First-principles data

- Ag3AsS4 in I-42m, Bi substituting for S, 1 in 32: HSE06 substitution energy E_sub 1.7 eV
- NaSe2 in I-42d, Sr substituting for Na (site 1 of 2), 1 in 16: PBEsol substitution energy E_sub -1.6 eV
- Sc2PdZn5 in P21/m, #11, zirconium dopant on a scandium site (10-fold site), 1 out of 8: HSE06 (remark: doubtful: it includes the strain energy of another functional's geometry) substitution energy E_sub 0.3 eV
- Sc4Pd2NiZn in R-3m, #166, cadmium dopant on a zinc site, 1 out of 4: optB88-vdW (remark: doubtful: it includes the strain energy of another functional's geometry) substitution energy E_sub 0.4 eV
- CaNb2Ru3 in P4/mmm, #123, iridium dopant on a ruthenium site (14-fold site), 1 out of 12: r2SCAN substitution energy E_sub 0.0 eV
- PdSe in P42/m, C substituting for Se, 1 in 16: PBEsol substitution energy E_sub 3.6 eV
- Pb3SnS4 in Pmn21, #31, nitrogen dopant on a sulfur site (site 2 of 3), 1 out of 16: MACE-MPA-0 (machine-learned potential) substitution energy E_sub 2.6 eV
- TaGaOCl4, Br substituting for Cl in a sheet, 1 in 16: r2SCAN substitution energy E_sub 0.4 eV
- Ca3Pd2Au7 in C2/m, Na substituting for Ca (20-fold site), 1 in 9: BEEF-vdW (remark: doubtful: it includes the strain energy of another functional's geometry) substitution energy E_sub 1.4 eV
- YSc4InN6 in P3m1, #156, zirconium dopant on a scandium site (site 3 of 4), 1 out of 12: LDA (remark: doubtful: it includes the strain energy of another functional's geometry) substitution energy E_sub -0.4 eV
- IrCo6Ni5 in Cmmm, #65, ruthenium dopant on a cobalt site (next to 4 Co, 2 Ir and 6 Ni), 1 out of 18: PET-OMat-S (machine-learned potential) substitution energy E_sub 0.5 eV
- Hf4TaSe10 in P-1, #2, titanium dopant on a hafnium site (site 1 of 2), 1 out of 8: HSE06+D3(BJ) (remark: doubtful: it includes the strain energy of another functional's geometry) substitution energy E_sub 0.8 eV